We ran RPBE//r2SCAN+rVV10 on the reaction MoCp2H2 → C10H11Mo* + H* (by C-H scission; MoCp2H2 = bis(cyclopentadienyl)dihydridomolybdenum) on bare (0001) face of cobalt (0.84 nm² supercell) (remark: r2SCAN+rVV10 missed its lab check on barriers; a higher saddle may lie on the way) and found that its transition-state energy relative to the separated reactants is 0.69 eV.

When CuPtAsS2 [Cmc21] (r2SCAN structure, axes a < c < b) is calculated with r2SCAN+SOC (remark: its Fermi surface is small, so slight doping could change this greatly; it has a gap, or nearly one, in some functional, so may be no metal), the ⟨vF⟩ is 2.54 ×10⁵ m/s.

When TlTi2C MAX phase (r2SCAN-relaxed structure) is calculated with HSE, the product of bulk resistivity and electron mean free path for current along a, with constant mean free path is 15.2 ×10⁻¹⁶ Ω m², the c-axis ρ₀λ figure of merit in the constant-mean-free-path approximation is 77.3 ×10⁻¹⁶ Ω m² and the ρλ product (constant mean free path, from the direction-averaged conductivity) is 20.8 ×10⁻¹⁶ Ω m².

We ran CCSD(T)//ωB97X-D3(BJ) on the gas-phase dissociative electron attachment e⁻ + AlMe2(NHMe) → AlMe(NHMe) + CH3⁻ (remark: not checked against measurements) and found that its thermochemical threshold Eth(0 K) is 3.51 eV.

When Si-doped polar orthorhombic ZrO2 (Pca2₁) with Si on 6.25% of cation sites ((001) film, -2% biaxial strain, Zr30Si2O64 SQS cell, single domain, axis 1 = long axis, axis 3 ∥ P (fluorite reference)) is calculated with DFT-LDA (remark: not checked against measurements; functionals disagree widely), the piezoelectric charge constant d33,f of a clamped film, perpendicular to the film plane is -4.82 pm/V.

We ran ωB97M-V/C-PCM//B3LYP-D4 on the aqueous cleavage of the Si-H bond of Si(SiH3)3-H (a cluster model of silicon) by water (3 further explicit waters, in pure water, associative path) (remark: this method missed its lab check; in ωB97M-V/SMD it lies below a neighboring minimum, so is no barrier from that side) and found that its G_rel of the 1st TS (Si–O formation with 2-fold H transfer, 25 °C, separated reactants as reference) is 130.8 kJ/mol.

We ran LDA on PBEsol geometries on randomly placed Si vacancies in TiSi [Pnma] (12.0 per 100 lattice sites, or 24% of the Si sites) (remark: the lattice partly rebuilt itself on relaxing; a cell changed shape, which a film might not allow; not fully relaxed) and found that its N(EF) is 0.87 states/(eV atom).

We ran HSE on oxygen vacancy in amorphous Ga–Zn–O (Ga:Zn = 2:1) (structure 5, 168 atoms per cell, EF = EC, μ = ½E(O2)) (remark: a learned potential made the glass; not checked against measurements; a lower path may be missing) and found that its formation plus migration energy for long-range diffusion, from the lowest-energy site, charge state +2 is 4.85 eV.